Formula, Space group, Theory, Result, expt.
Ag₄SiSe₄, "Cm, no. 8", r2SCAN shifted to the HSE06 gap, long-wavelength limit of the optical refractive index n∞ 2.93; ε∞ 8.60; real refractive index (589 nm) 3.68; Δn(λ → ∞) 0.308; birefringence (λ = 589 nm) 0.764; photon energy hν at the 1 per micron onset of direct absorption 1.60 eV, -
PbBa₄F₁₀, "I4/mmm, no. 139", r2SCAN shifted to the HSE06 gap with spin–orbit coupling, long-wavelength limit of the optical refractive index n∞ 1.58; ε∞ 2.48; real refractive index (589 nm) 1.59; Δn(λ → ∞) 0.003; birefringence (λ = 589 nm) 0.003; Abbe number 57, -
Ba2Sr3CaS6, C2/m, r2SCAN+rVV10 shifted to the HSE06 gap, long-wavelength limit of the optical refractive index n∞ 2.10; ε∞ 4.40; real refractive index (589 nm) 2.18; Δn(λ → ∞) 0.001; birefringence (λ = 589 nm) 0.002; Abbe number 17, -
C₁₄H₂₀Br₂O₂, "P2₁/c, no. 14", r2SCAN+rVV10 shifted to the HSE06 gap, long-wavelength limit of the optical refractive index n∞ 1.72; ε∞ 2.95; real refractive index (589 nm) 1.75; Δn(λ → ∞) 0.038; birefringence (λ = 589 nm) 0.040; Abbe number 27, -
BeY₂O₄, "Pnma, no. 62", r2SCAN shifted to the HSE06 gap, long-wavelength limit of the optical refractive index n∞ 1.83; ε∞ 3.35; real refractive index (589 nm) 1.85; Δn(λ → ∞) 0.032; birefringence (λ = 589 nm) 0.033; Abbe number 50, -
NiBaAtO₆, "C2, no. 5", r2SCAN+U shifted to the HSE06 gap, long-wavelength limit of the optical refractive index n∞ 2.12; ε∞ 4.47; real refractive index (589 nm) 2.33; Δn(λ → ∞) 0.234; birefringence (λ = 589 nm) 0.335; photon energy hν at the 1 per micron onset of direct absorption 2.21 eV, -
Zr3Ni4Bi4, I-42m, r2SCAN shifted to the HSE06 gap, long-wavelength limit of the optical refractive index n∞ 4.39; ε∞ 19.2; real refractive index (589 nm) 5.54; Δn(λ → ∞) 0.053; birefringence (λ = 589 nm) 1.064; photon energy hν at the 1 per micron onset of direct absorption 1.34 eV, -
GaGeS, "R-3m, no. 166", r2SCAN+rVV10 shifted to the HSE06 gap, long-wavelength limit of the optical refractive index n∞ 2.90; ε∞ 8.43; real refractive index (589 nm) 3.16; Δn(λ → ∞) 0.096; birefringence (λ = 589 nm) 0.086; photon energy hν at the 1 per micron onset of direct absorption 1.33 eV, -
NaEuCr2O8, I-4m2, r2SCAN shifted to the HSE06 gap, long-wavelength limit of the optical refractive index n∞ 2.00; ε∞ 3.98; real refractive index (589 nm) 2.06; Δn(λ → ∞) 0.136; birefringence (λ = 589 nm) 0.160; Abbe number 19, -
Ru₂Sb₃As, "Pm, no. 6", r2SCAN shifted to the HSE06 gap, long-wavelength limit of the optical refractive index n∞ 4.42; ε∞ 19.5; real refractive index (589 nm) 4.82; Δn(λ → ∞) 0.739; birefringence (λ = 589 nm) 0.719; photon energy hν at the 1 per micron onset of direct absorption 1.08 eV, -
Mg2CrO4, C2/c, r2SCAN+U shifted to the HSE06 gap, long-wavelength limit of the optical refractive index n∞ 2.05; ε∞ 4.22; real refractive index (589 nm) 2.19; Δn(λ → ∞) 0.308; birefringence (λ = 589 nm) 0.432; photon energy hν at the 1 per micron onset of direct absorption 2.55 eV, -
ScBiO₃, "Pcca, no. 54", r2SCAN shifted to the HSE06 gap, long-wavelength limit of the optical refractive index n∞ 2.16; ε∞ 4.65; real refractive index (589 nm) 2.22; Δn(λ → ∞) 0.095; birefringence (λ = 589 nm) 0.108; Abbe number 24, -
TiZnAs₂O₆, "Cm, no. 8", r2SCAN shifted to the HSE06 gap, long-wavelength limit of the optical refractive index n∞ 2.02; ε∞ 4.06; real refractive index (589 nm) 2.07; Δn(λ → ∞) 0.159; birefringence (λ = 589 nm) 0.187; Abbe number 24, -
CeLaO₂Br₂, "P4mm, no. 99", r2SCAN+rVV10 shifted to the HSE06 gap, long-wavelength limit of the optical refractive index n∞ 1.95; ε∞ 3.79; real refractive index (589 nm) 1.97; Δn(λ → ∞) 0.040; birefringence (λ = 589 nm) 0.042; Abbe number 52, -
Be3N2, P63/mmc, r2SCAN shifted to the HSE06 gap, long-wavelength limit of the optical refractive index n∞ 2.06; ε∞ 4.25; real refractive index (589 nm) 2.09; Δn(λ → ∞) 0.153; birefringence (λ = 589 nm) 0.168; Abbe number 52, -
Nb₃Mg₅La₇BaO₂₄, "Cm, no. 8", r2SCAN shifted to the HSE06 gap, long-wavelength limit of the optical refractive index n∞ 2.09; ε∞ 4.37; real refractive index (589 nm) 2.14; Δn(λ → ∞) 0.044; birefringence (λ = 589 nm) 0.046; Abbe number 32, -
C₁₇H₁₅NNiO₅S, "P-1, no. 2", r2SCAN+rVV10 shifted to the HSE06 gap, long-wavelength limit of the optical refractive index n∞ 1.76; ε∞ 3.09; real refractive index (589 nm) 1.80; Δn(λ → ∞) 0.249; birefringence (λ = 589 nm) 0.276; Abbe number 26, -
PtNa₂F₆, "P4₂/mnm, no. 136", r2SCAN shifted to the HSE06 gap, long-wavelength limit of the optical refractive index n∞ 1.53; ε∞ 2.33; real refractive index (589 nm) 1.54; Δn(λ → ∞) 0.035; birefringence (λ = 589 nm) 0.038; Abbe number 49, "PtNa2F6 (P321): refractive index 1.469 (single crystal, middle principal value)"
Al₂Ba₂S₅, "C2/c, no. 15", r2SCAN+rVV10 shifted to the HSE06 gap, long-wavelength limit of the optical refractive index n∞ 2.14; ε∞ 4.56; real refractive index (589 nm) 2.21; Δn(λ → ∞) 0.008; birefringence (λ = 589 nm) 0.008; Abbe number 23, -
TcI₂Cl₂, "Immm, no. 71", r2SCAN+rVV10 shifted to the HSE06 gap, long-wavelength limit of the optical refractive index n∞ 2.74; ε∞ 7.49; real refractive index (589 nm) 3.57; Δn(λ → ∞) 0.431; birefringence (λ = 589 nm) 0.921; photon energy hν at the 1 per micron onset of direct absorption 1.94 eV, -
Cs3La3ZrSe8, R-3m, r2SCAN+rVV10 shifted to the HSE06 gap, long-wavelength limit of the optical refractive index n∞ 2.30; ε∞ 5.28; real refractive index (589 nm) 2.51; Δn(λ → ∞) 0.151; birefringence (λ = 589 nm) 0.232; photon energy hν at the 1 per micron onset of direct absorption 2.73 eV, -
TlRbCs₂F₄, "P2/m, no. 10", r2SCAN shifted to the HSE06 gap with spin–orbit coupling, long-wavelength limit of the optical refractive index n∞ 1.63; ε∞ 2.65; real refractive index (589 nm) 1.65; Δn(λ → ∞) 0.005; birefringence (λ = 589 nm) 0.007; Abbe number 37, -
GaLaO₃, "Pm-3m, no. 221", r2SCAN shifted to the HSE06 gap, long-wavelength limit of the optical refractive index n∞ 2.10; ε∞ 4.41; real refractive index (589 nm) 2.14; Abbe number 37; photon energy hν at the 1 per micron onset of direct absorption 5.44 eV; computed absorption onset relative to the band gap 0.71 eV, -
UCe₂Na₃Se₆, "C2/m, no. 12", r2SCAN+rVV10 shifted to the HSE06 gap, long-wavelength limit of the optical refractive index n∞ 2.57; ε∞ 6.60; real refractive index (589 nm) 2.31; Δn(λ → ∞) 0.414; birefringence (λ = 589 nm) 0.056; photon energy hν at the 1 per micron onset of direct absorption 1.14 eV, -